Relaxed structures from a DFT study of interstitial C near the interface of nitrided SiO2 on 4H-SiC(11-20)

They can include metastable forms and reference structures, such as a clean host or a free molecule. Learned potentials proposed many of the starting structures, and made any amorphous part.

A periodic cell (C69H4N12O60Si107, charge -2), relaxed in r2SCAN:
252
Lattice="10.6618 0 0 0 10.0772 0 0.2082 1.0451 27.3764" pbc="T T T"
C 2.992 1.921 0.51
Si 2.719 0.106 0.572
Si 8.055 0.397 0.742
Si 1.357 3.203 0.729
Si 4.736 5.199 0.737
Si 9.66 5.508 0.672
Si 6.199 7.791 0.716
C 6.347 9.653 0.703
Si 6.385 2.825 0.782
N 0.488 4.841 0.776
Si 0.849 7.87 0.758
N 1.032 9.62 0.825
N 7.971 2.144 0.897
N 6.377 4.585 0.861
N 4.64 6.977 0.884
N 9.868 7.26 0.877
C 2.552 4.207 1.745
Si 0.136 0.317 2.134
C 0.144 2.201 2.082
Si 1.387 5.382 2.143
C 3.657 9.579 2.143
Si 5.425 0.211 2.205
C 5.483 2.051 2.244
Si 3.686 2.635 2.17
Si 9.011 2.809 2.16
C 3.952 4.455 2.189
C 8.869 4.703 2.208
C 1.811 7.189 2.209
C 7.184 7.176 2.184
Si 3.636 7.675 2.196
Si 8.941 7.865 2.217
C 8.997 9.749 2.181
Si 7.148 5.274 2.256
Si 1.002 2.814 3.649
Si 2.751 0.2 3.705
Si 8.096 0.276 3.742
C 2.763 2.085 3.737
Si 6.281 7.783 3.749
C 0.954 9.715 3.738
C 8.122 2.167 3.759
Si 6.318 2.748 3.752
C 6.296 4.646 3.809
C 0.817 4.703 3.823
Si 4.517 5.212 3.761
Si 9.749 5.311 3.784
C 4.507 7.129 3.777
C 9.808 7.217 3.772
Si 0.941 7.832 3.753
C 6.317 9.667 3.757
Si 5.409 0.233 5.271
Si 0.082 0.275 5.268
C 5.41 2.128 5.297
C 0.092 2.161 5.265
Si 3.622 2.74 5.254
Si 8.975 2.774 5.288
C 3.574 4.632 5.296
C 8.906 4.66 5.335
Si 1.797 5.293 5.273
Si 7.153 5.277 5.319
C 1.835 7.189 5.294
C 7.171 7.173 5.303
Si 3.621 7.782 5.283
Si 8.942 7.82 5.298
C 3.634 9.666 5.28
C 8.963 9.706 5.297
C 2.734 2.132 6.83
C 8.063 2.143 6.842
Si 0.958 2.765 6.802
Si 6.282 2.76 6.821
C 0.942 4.655 6.845
Si 4.477 5.27 6.821
Si 9.83 5.285 6.83
C 4.502 7.166 6.844
C 9.837 7.182 6.84
Si 0.952 7.808 6.818
Si 6.277 7.798 6.819
C 0.957 9.695 6.833
C 6.288 9.686 6.831
Si 2.736 10.317 6.807
Si 8.066 10.329 6.82
C 6.254 4.647 6.855
Si 5.394 10.321 8.349
C 5.388 2.136 8.369
C 10.724 2.139 8.367
Si 3.609 2.758 8.36
Si 8.946 2.762 8.367
C 3.602 4.647 8.38
C 8.936 4.651 8.382
Si 1.829 5.279 8.361
Si 7.159 5.281 8.366
C 1.84 7.176 8.367
C 7.172 7.175 8.366
Si 3.616 7.798 8.363
Si 8.949 7.801 8.36
C 3.617 9.688 8.372
C 8.952 9.69 8.374
Si 0.067 10.324 8.364
C 2.717 2.135 9.925
C 8.048 2.137 9.924
Si 0.937 2.756 9.9
Si 6.27 2.763 9.892
C 0.939 4.645 9.913
C 6.273 4.652 9.916
Si 4.498 5.28 9.898
Si 9.824 5.276 9.905
C 4.512 7.178 9.918
C 9.842 7.172 9.905
Si 0.959 7.797 9.891
Si 6.289 7.801 9.888
C 0.952 9.686 9.932
C 6.284 9.689 9.893
Si 2.729 10.317 9.906
Si 8.062 10.321 9.899
C 5.385 2.148 11.435
C 3.621 4.658 11.449
Si 1.834 5.268 11.431
Si 7.152 5.285 11.442
C 1.852 7.176 11.427
C 7.181 7.183 11.43
Si 3.633 7.8 11.45
Si 8.968 7.8 11.429
Si 5.402 10.323 11.413
C 10.707 2.13 11.451
Si 8.923 2.747 11.464
Si 3.596 2.765 11.455
C 8.925 4.641 11.462
C 3.615 9.696 11.466
C 8.944 9.692 11.453
Si 10.722 10.31 11.472
C 2.667 2.144 13.048
Si 0.892 2.722 13.012
Si 6.252 2.771 12.984
C 0.933 4.626 12.988
C 6.267 4.661 13.03
Si 4.482 5.289 13.001
Si 9.846 5.283 12.963
C 4.556 7.172 13.029
C 9.891 7.171 12.97
Si 0.999 7.789 12.976
Si 6.322 7.797 12.98
C 6.295 9.692 12.96
Si 2.708 10.336 13.005
Si 8.073 10.298 13.012
C 8.021 2.126 13.053
C 0.953 9.677 13.086
N 10.578 2.006 14.336
N 5.225 2.143 14.27
N 3.494 4.626 14.326
N 2.015 7.107 14.252
N 7.324 7.138 14.291
Si 1.884 5.37 14.414
Si 8.94 7.816 14.442
N 9.011 9.579 14.36
Si 5.345 10.456 14.368
Si 8.993 2.764 14.541
Si 3.641 2.873 14.469
Si 7.243 5.379 14.47
Si 3.591 7.821 14.485
C 3.65 9.686 14.489
C 9 4.668 14.557
Si 10.6 10.329 14.562
H 3.142 10.044 15.394
O 6.338 10.108 15.586
O 0.923 5.157 15.74
H 8.419 2.274 15.816
O 6.469 4.926 15.823
O 9.644 7.11 15.761
Si 9.982 5.499 15.92
O 4.176 7.325 15.924
O 3.138 2.52 16.002
O 0.442 9.9 16.085
O 4.152 4.678 17.137
Si 5.737 5.041 17.237
Si 6.396 10.013 17.163
Si 3.328 3.317 17.416
O 9.549 5.052 17.417
Si 4.637 7.589 17.446
O 5.153 9.107 17.647
O 7.791 9.351 17.567
Si 0.536 9.967 17.715
O 6.405 1.41 17.772
O 5.837 6.554 17.78
O 0.411 1.435 18.141
O 1.896 3.58 18.089
O 6.396 3.989 18.265
O 1.954 9.409 18.254
O 4.211 2.493 18.508
O 3.429 7.324 18.486
O 10.082 9.144 18.571
Si 5.818 2.551 18.723
Si 0.953 2.657 19.032
Si 9.874 5.01 18.998
Si 8.525 9.274 18.998
O 0.43 6.029 19.346
O 10.316 3.522 19.447
Si 2.731 8.499 19.353
O 7.878 7.997 19.739
O 8.606 5.473 19.899
O 8.248 10.566 19.943
O 3.92 9.328 20.054
O 6.289 2.301 20.228
O 1.828 2.172 20.29
O 1.759 7.907 20.505
Si 8.401 6.855 20.745
Si 0.632 6.787 20.773
Si 7.193 1.179 20.976
O 9.859 7.407 21.222
Si 4.536 9.77 21.483
O 6.131 10.117 21.454
O 3.753 1.05 21.835
Si 2.353 1.844 21.778
O 0.996 5.734 21.943
O 7.387 6.631 21.962
O 8.056 1.944 22.108
O 1.175 0.969 22.464
O 4.23 8.565 22.503
O 2.659 3.167 22.648
O 9.693 4.084 22.656
O 6.99 4.203 22.835
Si 8.313 3.269 23.031
Si 10.836 5.13 23.222
Si 6.76 5.771 23.208
O 5.223 6.276 23.437
Si 4.828 7.827 23.82
O 10.121 6.294 24.047
O 6.235 8.544 24.086
Si 0.997 10.844 24.071
Si 2.362 3.38 24.244
O 1.256 4.547 24.248
O 10.092 10.758 24.381
O 1.849 9.561 24.5
O 8.524 2.792 24.563
O 7.58 5.972 24.576
O 1.65 2.044 24.811
O 8.769 8.267 24.851
O 7.504 10.536 24.952
O 3.694 3.674 25.074
Si 8.952 6.677 25.081
O 3.84 8.064 25.074
Si 8.848 1.328 25.181
Si 7.344 8.951 25.165
Si 2.759 9.082 25.762
Si 4.205 3.872 26.625
O 9.172 6.256 26.6
O 6.926 8.393 26.609
O 3.41 10.333 26.589
O 9.151 1.26 26.748
O 5.801 3.436 26.775
H 0.995 3.893 26.767
O 4.31 5.525 26.779
O 1.741 8.341 26.763
H 6.002 11.079 27.212

A periodic cell (C69H4N12O60Si107, charge -2), relaxed in r2SCAN:
252
Lattice="10.6618 0 0 0 10.0772 0 0.2082 1.0451 27.3764" pbc="T T T"
C 2.691 2.039 0.43
Si 2.623 0.1 0.581
Si 0.91 2.878 0.586
Si 4.545 5.213 0.557
Si 7.979 0.385 0.743
Si 9.822 5.384 0.665
N 4.597 6.994 0.734
Si 0.831 7.847 0.736
Si 6.136 7.8 0.705
C 6.273 9.674 0.71
Si 6.246 2.824 0.809
N 0.693 4.625 0.776
N 0.95 9.606 0.802
N 7.845 2.134 0.921
N 6.167 4.571 0.92
N 9.892 7.143 0.857
C 3.321 4.401 1.635
C 0.035 2.125 2.121
Si 3.523 2.656 2.069
C 8.864 4.675 2.142
Si 1.761 5.247 2.111
C 1.737 7.156 2.14
C 3.595 9.627 2.119
Si 0.067 0.237 2.15
Si 5.324 0.236 2.208
Si 8.905 2.785 2.177
Si 7.088 5.285 2.228
C 7.145 7.176 2.176
Si 8.927 7.792 2.18
C 8.945 9.698 2.162
C 5.328 2.135 2.262
Si 3.637 7.283 2.257
C 3.632 5.427 2.664
Si 2.732 0.206 3.667
Si 8.073 0.271 3.734
C 2.703 2.134 3.71
Si 0.929 2.758 3.696
C 0.928 4.629 3.72
Si 9.82 5.279 3.715
Si 0.95 7.788 3.702
C 0.936 9.688 3.728
C 6.304 9.73 3.744
C 8.069 2.165 3.763
Si 6.259 2.774 3.772
C 6.336 4.656 3.845
C 9.811 7.183 3.751
Si 6.326 7.856 3.774
C 4.617 7.291 3.93
Si 4.633 5.402 4.04
Si 1.879 5.285 5.226
Si 0.076 0.246 5.267
Si 5.396 0.255 5.275
C 0.067 2.137 5.28
C 5.391 2.144 5.314
Si 3.614 2.765 5.267
Si 8.959 2.772 5.288
C 8.98 4.658 5.306
Si 7.221 5.293 5.329
C 1.861 7.185 5.267
C 7.212 7.19 5.317
Si 8.97 7.809 5.29
Si 3.634 7.857 5.329
C 3.607 9.731 5.289
C 8.958 9.701 5.286
C 3.642 4.633 5.427
Si 2.727 0.267 6.816
C 8.062 2.149 6.843
C 2.726 2.151 6.839
Si 0.958 2.777 6.806
Si 6.283 2.779 6.83
C 0.977 4.664 6.821
Si 9.872 5.291 6.82
C 9.863 7.186 6.838
Si 0.975 7.802 6.804
Si 6.293 7.81 6.826
C 0.96 9.693 6.832
C 6.288 9.7 6.829
Si 8.067 10.331 6.815
C 6.301 4.667 6.872
Si 4.514 5.287 6.903
C 4.515 7.189 6.883
C 0.068 2.146 8.368
C 5.394 2.151 8.376
Si 3.616 2.775 8.371
Si 8.955 2.771 8.367
C 3.624 4.659 8.433
C 8.965 4.66 8.378
Si 1.852 5.288 8.357
Si 7.191 5.295 8.38
C 1.857 7.185 8.366
C 7.192 7.189 8.375
Si 3.63 7.816 8.387
Si 8.968 7.809 8.357
C 3.62 9.706 8.379
C 8.959 9.698 8.37
Si 0.074 10.328 8.362
Si 5.399 10.334 8.352
C 2.725 2.146 9.934
C 8.058 2.148 9.924
Si 0.947 2.765 9.903
Si 6.28 2.776 9.898
C 0.957 4.654 9.913
C 6.293 4.665 9.929
Si 4.516 5.295 9.932
Si 9.845 5.285 9.905
C 4.529 7.192 9.939
C 9.857 7.182 9.906
Si 0.973 7.804 9.89
Si 6.305 7.813 9.896
C 0.961 9.695 9.932
C 6.293 9.701 9.896
Si 2.737 10.33 9.913
Si 8.071 10.33 9.899
C 5.397 2.159 11.441
Si 1.85 5.277 11.435
C 1.866 7.185 11.429
C 7.196 7.194 11.438
Si 8.982 7.81 11.431
Si 5.413 10.334 11.417
C 10.719 2.14 11.454
Si 3.607 2.776 11.464
Si 8.935 2.757 11.466
C 3.636 4.668 11.473
C 8.942 4.651 11.465
Si 7.17 5.297 11.452
Si 3.647 7.812 11.463
C 3.625 9.708 11.473
C 8.955 9.702 11.453
Si 10.732 10.319 11.472
Si 0.904 2.73 13.016
Si 6.264 2.781 12.99
C 0.946 4.635 12.993
C 6.281 4.671 13.041
Si 4.496 5.299 13.018
Si 9.86 5.292 12.966
C 4.57 7.182 13.04
C 9.904 7.179 12.974
Si 1.012 7.797 12.977
Si 6.336 7.807 12.987
C 6.306 9.703 12.964
Si 2.719 10.346 13.011
Si 8.084 10.307 13.012
C 8.033 2.135 13.055
C 2.678 2.153 13.056
C 0.965 9.685 13.085
N 10.589 2.011 14.34
N 5.237 2.153 14.276
N 3.506 4.635 14.342
N 2.027 7.116 14.256
N 7.337 7.148 14.297
Si 1.895 5.379 14.421
Si 8.952 7.825 14.445
N 9.021 9.588 14.36
Si 5.357 10.466 14.373
Si 9.005 2.771 14.544
Si 3.653 2.881 14.477
Si 7.256 5.389 14.479
Si 3.602 7.831 14.49
C 3.661 9.696 14.495
C 9.012 4.676 14.561
Si 10.611 10.334 14.559
H 3.153 10.054 15.4
O 6.35 10.118 15.591
O 0.933 5.165 15.747
H 8.428 2.282 15.818
O 6.48 4.943 15.833
O 9.655 7.118 15.765
Si 9.992 5.507 15.924
O 4.191 7.329 15.925
O 3.154 2.521 16.009
O 0.456 9.884 16.076
O 4.16 4.684 17.148
Si 5.744 5.052 17.246
Si 6.403 10.019 17.168
Si 3.341 3.319 17.422
O 9.554 5.056 17.42
Si 4.641 7.6 17.447
O 5.153 9.12 17.646
O 7.789 9.343 17.578
Si 0.533 9.971 17.704
O 6.42 1.416 17.781
O 5.837 6.565 17.795
O 0.374 1.45 18.088
O 1.905 3.573 18.09
O 6.408 3.999 18.27
O 1.955 9.445 18.269
O 4.224 2.499 18.517
O 3.42 7.343 18.473
O 10.087 9.146 18.571
Si 5.832 2.56 18.728
Si 0.942 2.642 19.003
Si 9.886 5.016 18.999
Si 8.53 9.272 19.005
O 0.443 6.038 19.334
O 10.329 3.526 19.448
Si 2.738 8.518 19.35
O 7.891 7.998 19.759
O 8.626 5.476 19.914
O 8.252 10.566 19.947
O 3.938 9.328 20.057
O 1.808 2.082 20.236
O 6.303 2.313 20.233
O 1.774 7.917 20.504
Si 0.653 6.79 20.762
Si 8.424 6.857 20.763
Si 7.202 1.187 20.979
O 9.887 7.412 21.224
Si 4.544 9.763 21.492
O 6.131 10.138 21.468
Si 2.307 1.786 21.737
O 3.717 1.016 21.857
O 1.024 5.721 21.918
O 7.429 6.634 21.996
O 8.073 1.945 22.108
O 1.123 0.923 22.428
O 4.277 8.545 22.506
O 2.574 3.145 22.567
O 9.723 4.067 22.654
O 7.02 4.209 22.851
Si 8.336 3.266 23.031
Si 0.199 5.129 23.197
Si 6.798 5.774 23.242
O 5.255 6.266 23.461
Si 4.863 7.822 23.836
O 10.144 6.309 23.993
Si 0.966 10.811 24.04
O 6.289 8.499 24.106
Si 2.328 3.345 24.167
O 1.276 4.56 24.246
O 10.074 10.717 24.398
O 1.858 9.558 24.468
O 8.539 2.784 24.563
O 7.629 5.956 24.612
O 1.583 2.043 24.754
O 8.822 8.241 24.907
O 7.51 10.513 24.939
O 3.678 3.573 24.987
Si 9.02 6.649 25.092
O 3.87 8.119 25.074
Si 8.839 1.317 25.185
Si 7.388 8.928 25.187
Si 2.76 9.11 25.751
Si 4.093 3.932 26.53
O 4.333 5.569 26.467
O 9.358 6.138 26.568
O 6.999 8.411 26.646
O 3.344 10.403 26.569
O 1.731 8.345 26.725
O 9.102 1.279 26.761
O 5.624 3.382 26.839
H 0.337 3.542 26.765
H 5.936 11.085 27.208

A periodic cell (C69H4N12O60Si107, charge -2), relaxed in r2SCAN:
252
Lattice="10.6618 0 0 0 10.0772 0 0.2082 1.0451 27.3764" pbc="T T T"
Si 2.694 0.172 0.625
C 2.761 2.114 0.576
Si 1.006 2.874 0.647
Si 10.105 5.385 0.611
Si 6.185 7.905 0.575
C 6.284 9.755 0.647
Si 8.02 0.399 0.711
Si 6.288 2.837 0.774
N 1.014 4.64 0.794
N 6.265 4.58 0.778
Si 4.644 5.285 0.818
N 10.141 7.135 0.831
Si 1.04 7.841 0.774
N 1.064 9.607 0.841
N 7.879 2.143 0.864
N 4.659 7.043 0.92
C 7.388 7.297 1.742
Si 7.397 5.441 1.801
C 9.068 4.639 1.948
C 0.076 2.128 2.122
Si 8.937 2.777 2.13
Si 9.054 7.85 2.056
C 3.648 9.634 2.149
C 9.011 9.736 2.121
Si 0.112 0.248 2.16
Si 5.412 0.226 2.224
C 5.37 2.119 2.24
Si 3.618 2.729 2.227
C 3.616 4.619 2.245
Si 1.863 5.261 2.212
C 1.913 7.142 2.237
Si 3.691 7.723 2.256
C 6.786 5.553 3.396
Si 6.382 7.387 3.65
Si 2.729 0.192 3.722
Si 8.056 0.215 3.709
C 2.697 2.097 3.738
C 8.068 2.147 3.719
Si 0.922 2.752 3.723
C 0.908 4.643 3.735
Si 9.746 5.283 3.665
C 9.797 7.187 3.7
C 6.308 9.604 3.712
C 0.943 9.668 3.738
Si 6.238 2.704 3.81
C 4.473 7.107 3.816
Si 0.942 7.769 3.753
Si 4.392 5.211 3.867
C 6.028 4.474 4.091
Si 0.049 0.223 5.274
C 5.348 2.049 5.327
C 0.043 2.115 5.274
Si 3.583 2.716 5.303
Si 8.922 2.751 5.27
C 8.93 4.621 5.264
Si 1.756 5.248 5.31
Si 7.156 5.285 5.286
C 1.803 7.146 5.308
Si 3.6 7.761 5.303
Si 8.913 7.782 5.275
C 3.6 9.646 5.283
C 8.939 9.677 5.273
Si 5.402 10.234 5.254
C 3.488 4.598 5.378
C 7.173 7.185 5.397
C 8.03 2.119 6.827
Si 0.913 2.737 6.821
Si 6.247 2.752 6.827
Si 9.785 5.256 6.812
C 9.814 7.154 6.83
Si 0.92 7.774 6.827
C 0.928 9.664 6.836
C 6.257 9.669 6.844
Si 2.707 10.287 6.82
Si 8.033 10.3 6.806
C 2.686 2.1 6.85
C 0.884 4.623 6.856
C 6.254 4.631 6.913
Si 4.478 5.247 6.851
C 4.48 7.15 6.86
Si 6.263 7.791 6.852
C 5.355 2.119 8.382
C 10.685 2.112 8.373
Si 3.581 2.74 8.376
Si 8.907 2.744 8.36
C 3.572 4.626 8.399
C 8.904 4.631 8.379
Si 1.799 5.256 8.366
Si 7.126 5.261 8.399
C 1.814 7.152 8.374
C 7.145 7.155 8.403
Si 3.592 7.774 8.374
Si 8.917 7.774 8.353
C 3.588 9.664 8.381
C 8.921 9.667 8.366
Si 5.365 10.308 8.353
Si 10.696 10.297 8.367
C 2.685 2.115 9.935
C 8.017 2.119 9.922
Si 0.905 2.735 9.905
Si 6.238 2.749 9.902
C 0.909 4.624 9.918
Si 4.472 5.26 9.915
Si 9.794 5.257 9.9
C 4.486 7.158 9.932
C 9.815 7.153 9.905
Si 0.93 7.774 9.896
Si 6.264 7.783 9.907
C 0.923 9.665 9.935
C 6.254 9.672 9.902
Si 2.7 10.297 9.913
Si 8.031 10.301 9.896
C 6.244 4.634 9.953
C 5.356 2.131 11.447
Si 1.807 5.25 11.435
C 1.825 7.158 11.433
C 7.155 7.168 11.45
Si 8.941 7.783 11.429
Si 5.375 10.308 11.419
C 10.678 2.112 11.455
Si 3.568 2.748 11.464
Si 8.893 2.731 11.462
C 3.592 4.64 11.463
C 8.899 4.625 11.464
Si 7.125 5.27 11.459
Si 3.607 7.782 11.457
C 3.587 9.679 11.474
C 8.917 9.675 11.453
Si 10.694 10.292 11.474
Si 0.865 2.708 13.014
Si 6.225 2.758 12.99
C 0.907 4.611 12.992
C 6.242 4.646 13.047
Si 4.458 5.274 13.011
Si 9.821 5.268 12.96
C 4.532 7.157 13.038
C 9.866 7.155 12.973
Si 0.973 7.773 12.98
Si 6.298 7.783 12.991
C 6.269 9.678 12.969
Si 2.683 10.321 13.012
Si 8.046 10.283 13.012
C 2.639 2.128 13.06
C 7.993 2.111 13.054
C 0.928 9.662 13.091
N 10.55 1.994 14.338
N 5.199 2.132 14.279
N 3.469 4.613 14.338
N 1.99 7.094 14.261
N 7.3 7.129 14.306
Si 1.86 5.356 14.416
Si 8.916 7.803 14.444
N 8.986 9.566 14.362
Si 5.324 10.446 14.376
Si 8.966 2.751 14.539
Si 3.617 2.86 14.477
Si 7.222 5.368 14.473
Si 3.567 7.809 14.488
C 3.628 9.674 14.498
C 8.976 4.655 14.555
Si 10.573 10.319 14.558
H 3.117 10.031 15.402
O 6.331 10.12 15.592
O 0.901 5.14 15.743
H 8.393 2.265 15.816
O 6.454 4.919 15.829
O 9.624 7.097 15.763
Si 9.96 5.485 15.912
O 4.162 7.321 15.929
O 3.129 2.514 16.02
O 0.414 9.907 16.089
O 4.144 4.688 17.151
Si 5.728 5.052 17.239
Si 6.395 10.024 17.167
Si 3.327 3.322 17.423
O 9.528 5.03 17.41
Si 4.638 7.6 17.44
O 5.15 9.118 17.646
O 7.785 9.358 17.587
Si 0.522 9.984 17.712
O 6.407 1.416 17.792
O 5.837 6.566 17.78
O 1.898 3.587 18.101
O 0.392 1.45 18.153
O 1.954 9.439 18.232
O 6.397 4.007 18.268
O 4.214 2.506 18.522
O 3.439 7.351 18.494
O 10.083 9.153 18.583
Si 5.822 2.572 18.726
Si 0.95 2.669 19.038
Si 9.879 5.028 18.981
Si 8.527 9.294 19.012
O 0.436 6.062 19.288
Si 2.742 8.544 19.331
O 10.329 3.551 19.467
O 7.875 8.035 19.786
O 8.62 5.505 19.889
O 8.274 10.605 19.943
O 3.912 9.399 20.035
O 6.31 2.351 20.232
O 1.827 2.172 20.295
O 1.776 7.945 20.484
Si 0.66 6.811 20.714
Si 8.431 6.874 20.754
Si 7.216 1.225 20.965
O 9.899 7.429 21.193
O 6.146 10.163 21.425
Si 4.558 9.81 21.456
Si 2.368 1.861 21.777
O 3.775 1.081 21.859
O 1.045 5.734 21.862
O 7.47 6.616 22.008
O 8.075 1.989 22.105
O 1.208 0.976 22.481
O 4.292 8.572 22.457
O 2.646 3.2 22.643
O 9.689 4.16 22.608
O 7.016 4.228 22.942
Si 8.352 3.303 23.032
Si 0.181 5.205 23.138
Si 6.857 5.809 23.293
O 5.32 6.321 23.531
Si 4.973 7.912 23.773
O 6.445 8.563 23.847
O 10.169 6.449 23.885
Si 1.045 10.86 24.086
Si 2.306 3.44 24.218
O 1.194 4.6 24.227
O 10.151 10.714 24.403
O 8.655 2.816 24.546
O 1.959 9.63 24.541
O 7.725 6.011 24.647
O 1.62 2.107 24.817
O 7.564 10.579 24.856
O 8.851 8.307 25.048
O 3.586 3.789 25.106
Si 9.127 6.718 25.086
O 4.075 8.289 25.064
Si 7.389 8.996 25.072
Si 8.91 1.338 25.158
Si 2.935 9.216 25.775
O 6.655 8.517 26.397
O 9.67 6.161 26.489
O 3.465 10.537 26.6
O 9.151 1.272 26.734
Si 4.061 4.003 26.651
O 5.602 3.454 26.812
H 0.465 3.617 26.785
O 2.017 8.378 26.794
O 4.127 5.625 26.881
H 5.948 1.176 27.188
